Cs₃RhO₃ [No. 63] was studied in r2SCAN+rVV10, where its average QTAIM charge of Cs equals 0.81 e, its average QTAIM charge of Rh equals 0.87 e and its average QTAIM charge of O equals -1.10 e.